Q: What does PBEsol ΔSCF on r²SCAN geometries give for an N atom (bonded to 6 Ti at 2.00 to 2.21 Å; bonded to the added Ti; in the electrode's outer plane against the amorphous HfO2) at Ti on Hf's site (2.1 Å into the amorphous HfO2 from the electrode's outer plane) in a stack of pair of (001) TiN electrodes separated by amorphous HfO2 and amorphous SiO2 (stack enriched in O by 1.7 atoms/nm²) (remark: atoms' shifts narrowly missed their lab check; one small model of the interface; includes a wider rearrangement of the stack)?
A: The core-level N 1s binding-energy shift (relative to the same atom without the defect) is 0.47 eV, the initial-state part of the N 1s shift (relative to the same atom without the defect) is 0.37 eV and the final-state (screening) part of the N 1s shift (relative to the same atom without the defect) is 0.10 eV.

Q: What does ωB97M-V/SMD//B3LYP-D4 give for the aqueous oxidation of the Si-C bond of Si(OH)3-CH2SiH3 (a cluster model of SiC or SiCO) by H2O2 (3 more waters included explicitly, 1 mol dm⁻³ etchant, oxidation proceeds stepwise) (remark: this method missed its lab check; in ωB97M-V/SMD it lies below a neighboring minimum, so is no barrier from that side)?
A: The Gibbs energy of the first transition state relative to the separated reactants (Si-O forms and 2 H transfers, 25 °C) is 94.7 kJ/mol.

Q: What does r2SCAN give for the Ge-N pair (Ge_{Ga}–N_{i}) in GaN (q = 0)?
A: The Bader charge of N (one atom 0.8 Å from the defect's centre) is -1.14 e, the Bader charge of N (one atom 1.4 Å from the defect's centre) is -1.11 e, the Bader charge of Ga (mean over 2 atoms 2.5 Å from the defect's centre) is 1.62 e, the Bader charge of N (mean over 2 atoms 2.5 Å from the defect's centre) is -1.60 e, the Bader charge of Ga (one atom 2.7 Å from the defect's centre) is 1.65 e and the Bader charge of N (one atom 2.8 Å from the defect's centre) is -1.61 e.

Q: What does binary-encounter-Bethe (BEB) theory on Hartree-Fock orbitals with an ωB97M-V threshold give for gaseous Ti(MeCp)Br3 (name: tribromo(methylcyclopentadienyl)titanium) (remark: not checked against measurements; Hartree-Fock's electronic state may differ from DFT's)?
A: The peak total electron-impact ionization cross section is 27.1 Å² and the electron energy at the peak of the ionization cross section is 70 eV.

Task: estimate the HSE06 on r²SCAN geometries result for an O atom (bonded to 2 In and 2 Zn; 3.45 Å from the defect) at interstitial H (charge +1; as a hydroxyl; nearest metals In at 2.6 Å, Zn at 2.6 Å, In at 2.7 Å, In at 2.8 Å and Ga at 3.2 Å) in a-In–Ga–Zn–O with cation ratio In:Ga:Zn = 4:1:1 (remark: such values missed their lab check; a learned potential made the glass).
Answer: quadrupole coupling C_Q of ¹⁷O 2.09 MHz

Q: What does PBEsol give for the band of the Si-Si stretch of SiH3 bonded to Si (mixed with the motion of the slab's own bonds; one mode per cell) at the reacting site after the step SiH4(g) → SiH3* + H* (at the two atoms of one dimer (bare Si and bare Si)) on clean Si0.75Ge0.25(001)-2×1 (in-plane cell area of 2.4 nm²) (remark: the product may have lower forms)?
A: The mean length of the stretching bonds is 2.338 Å.

Q: What does rev-vdW-DF2 give for the reaction 3 Mo(CO)6(g) + SiCl4(g) + 2 H2(g) → Mo3Si(s) + 18 CO(g) + 4 HCl(g) (remark: this method missed its lab check, putting depositions too far uphill)?
A: The electronic reaction energy is 16.95 eV, the reaction free energy with each gas at 1 bar (200 °C) is 4.90 eV, the reaction free energy with each gas at 1 bar (300 °C) is 2.60 eV and the reaction free energy with each gas at 1 bar (400 °C) is 0.33 eV.

Q: What does r²SCAN ΔSCF on HSE06 geometries give for a Si atom (bonded to 4 C at 1.84 to 1.87 Å; bonded to the added C; 3.5 Å into the 4H-SiC from the interface at the C face (000-1) of 4H-SiC) at interstitial C (charge +2; 5.3 Å into the 4H-SiC from the interface at the C face (000-1) of 4H-SiC) in a stack of SiO2 on the (0001) and (000-1) surfaces of 4H-SiC (remark: atoms' shifts narrowly missed their lab check; one small model of the interface; the frozen core made Si's shifts 12% too large in test molecules)?
A: The core-level Si 2p binding-energy shift (relative to the mean line inside the 4H-SiC without the defect) is 1.16 eV.

Q: What does HSE06-D3(BJ)//r²SCAN+rVV10 give for (cyclopentadienyl)tris(dimethylamido)hafnium adsorbed on a full inhibitor layer of butylphosphonic acid (bound by BuPO3H2 + OH* → PC4H10O3* + H2O; 3.4 per nm²) on amorphous SiO2 with 4.1 OH per nm² (1.45 nm² cell) (remark: not checked against measurements; one patch of a glass that a learned potential made; the slab has a lower form)?
A: The molecular adsorption energy (negative if bound) is -0.86 eV.

Q: What does r²SCAN + Boltzmann transport with a constant relaxation time give for In2Ba (Imma) (structure optimized with r2SCAN, axes chosen so that c > b > a) (remark: this method missed its lab check on Hall coefficients for a constant mean free path)?
A: The ordinary weak-field Hall coefficient at 295 K (negative if electron-like) (field along a) is 0.707 ×10⁻¹⁰ m³/C, the ordinary weak-field Hall coefficient at 295 K (negative if electron-like) (field along b) is 14.2 ×10⁻¹⁰ m³/C, the ordinary weak-field Hall coefficient at 295 K (negative if electron-like) (field along c) is 3.78 ×10⁻¹⁰ m³/C and the ordinary weak-field Hall coefficient at 295 K (negative if electron-like) (averaged over directions) is 6.23 ×10⁻¹⁰ m³/C.

Q: What does transition-state theory on rev-vdW-DF2//r²SCAN+rVV10 give for the reaction [C6H6N]* + MoO2Cl2 → Cl* + [C6H6N]MoO2Cl at a full inhibitor layer of aniline (bound by aniline + OH* → C6H6N* + H2O; 2.7 per nm²), less one molecule per cell, on a-TiO2 with an OH site density of 4.1 sites/nm² (cell footprint 1.46 nm², gas pressure set to 10 Pa) (remark: not checked against measurements; a higher saddle may lie on the way; an unconfirmed saddle; one patch of a glass that a learned potential made; the separated products may be too high; with estimated vibrations)?
A: The log10 of the net rate per site in s⁻¹, ignoring competing reactions (250 °C) is 4.0, the log10 of the net rate per site in s⁻¹, ignoring competing reactions (400 °C) is 3.3 and the log10 of the net rate per site in s⁻¹, ignoring competing reactions (550 °C) is 2.6.

Task: estimate the rev-vdW-DF2 result for the band of the O-H stretch of OH bonded to two Zr (the lower in wavenumber of 2 such; one mode per cell) at the reacting site after the step O-H* + HfCl4 → O-HfCl3* + HCl on OH-terminated monoclinic ZrO2(-111) (4.5 bridging OH nm⁻²) (in-plane cell area of 1.3 nm²) (remark: the product may have lower forms).
Answer: mean length of the stretching bonds 0.978 Å

Q: What does r²SCAN+rVV10 give for the hydroxylated (0001) face of hexagonal-phase La2O3 in a rearranged configuration with OH, after exchanging 5.0 OH per square nanometer for bromine (surface area of 1.20 nm² per cell) (remark: a rebuilt layer, which a real surface needn't reach)?
A: The mean Bader charge before the modification (surface La bonded to 2 Br of the added atoms) is 2.14 e, the mean Bader charge after the modification (surface La bonded to 2 Br of the added atoms) is 2.09 e, the mean length of the intact back bonds to O before the modification (surface La bonded to 2 Br of the added atoms) is 2.514 Å and the mean length of the intact back bonds to O after the modification (surface La bonded to 2 Br of the added atoms) is 2.533 Å.

Q: What does ωB97M-V without VV10//ωB97X-D3(BJ) give for gaseous WSCl4 (name: tetrachlorosulfidotungsten)?
A: The dipole moment is 1.30 D.

Task: estimate the DD-RSH-CAM result for a Si-for-O substitution (Si_{O}) in B-Ta2O5 (C2/c) (4e site, 2-fold Ta coordination, ⟨d⟩ = 1.91 Å).
Answer: distance from the Si atom to its nearest neighbour, O (charge +6) 1.73 Å, displacement of the Si atom from the lattice site (charge +6) 1.97 Å, distance from the Si atom to its nearest neighbour, O (charge +2) 1.68 Å, displacement of the Si atom from the lattice site (charge +2) 2.01 Å, distance from the Si atom to its nearest neighbour, O (charge +1) 1.68 Å and displacement of the Si atom from the lattice site (charge +1) 2.00 Å

Task: estimate the RPBE//r²SCAN+rVV10 result for the reaction Ga* + PEt3(g) → Ga(PEt3)* at a top Ga atom (originally bonded to 3 F and 2 O) on surface-fluorinated β-Ga2O3(010), 11.6 F nm⁻² (surface area of 1.37 nm² per cell) (remark: not checked against measurements; the surface is metastable, as it has a lower form).
Answer: reaction energy of the ligand's uptake -1.06 eV

Task: estimate the LAK on r²SCAN geometries result for an O atom (neighbours Ga at 1.86 Å (which has 4 O), Ga at 1.93 Å (3 O), Zn at 1.93 Å (4 O); 2.73 Å from the defect) at an O vacancy (charge +1; the missing O was bonded to 2 Ga and 1 Zn; nearest metals Ga at 1.7 Å, Zn at 2.6 Å, Zn at 3.1 Å, Ga at 3.2 Å and Zn at 3.5 Å) in a-In–Ga–Zn–O with cation ratio In:Ga:Zn = 1:3:6 (remark: a learned potential made the glass; this form is never the stable one in HSE06).
Answer: net s spin on the atom (in its PAW sphere) 0.009 electrons and net p spin on the atom (in its PAW sphere) 0.042 electrons

Q: What does LAK on r²SCAN geometries give for an O atom (bonded to 1 In and 3 Zn; to 1 In and 4 Zn without the defect; 3.10 Å from the defect) at an O vacancy (charge +2; the missing O was bonded to 3 In and 1 Zn; nearest metals Zn at 1.7 Å, In at 2.6 Å, In at 2.7 Å, In at 2.8 Å and Zn at 3.2 Å) in a-In-Zn-O (cation ratio In:Zn = 1:3) (remark: such values missed their lab check; a learned potential made the glass; includes a lasting rearrangement of the glass)?
A: The quadrupole coupling C_Q of ¹⁷O is 1.23 MHz.

Q: What does r²SCAN+rVV10//rev-vdW-DF2 give for CH3C(C)C(CH)(CH3)O on Ru(0001) (remark: the same calculation in rev-vdW-DF2 missed its lab check)?
A: The formation energy (against CH4(g), H2O(g) and H2(g)) is 5.37 eV.

Q: What does optB88-vdW//rev-vdW-DF2 give for W2C (Pbcn) (remark: not checked against measurements)?
A: The harmonic enthalpy of formation at 298 K is -0.061 eV/atom.

Task: estimate the r2SCAN result for an Al-for-N substitution (Al_{N}) in Ta4N3 (I4/mmm) (ordered alloy, lowest of the nonequivalent sites, rich conditions capped by the pure elements or the onset of spontaneous vacancies, other compounds excluded) (remark: not checked against measurements).
Answer: solution energy (Ta-rich, Al from bulk Al) 5.75 eV and solution energy (N-rich, Al from bulk Al) 6.12 eV

Q: What does HSE06-D3(BJ)//r²SCAN+rVV10 give for the reaction O-H* + SiMe3(NMe2) → O-SiMe3* + HNMe2 (first ligand exchange) on hydroxylated monoclinic HfO2(001), with 7.6 bridging OH per nm² (1.06 nm² cell) (remark: r2SCAN+rVV10 missed its lab check on barriers)?
A: The activation barrier (from the adsorbed state) is 0.81 eV, the transition-state energy (relative to the separated reactants) is -0.26 eV, the reverse barrier (from the adsorbed products) is 1.37 eV and the overall barrier (largest rise from any state to a later one, desorption included) is 0.81 eV.

Task: estimate the PBE0-D3(BJ)//ωB97X-D3(BJ) result for the gas-phase dissociative ionization e⁻ + Se(OH)(OiPr) → Se(OiPr)⁺ + OH + 2 e⁻ (remark: not checked against measurements).
Answer: thermochemical threshold energy at 0 K 11.10 eV

Task: estimate the r2SCAN result for Zn in fcc Ir at the Σ = 11 symmetric tilt boundary, GB plane (113), rotation axis [1-10] (A = 0.86 nm² per solute) (remark: not checked against measurements).
Answer: free-surface segregation energy from a substitutional site in bulk Ir (negative if bound) (solute at its most stable site on either fracture surface) -1.25 eV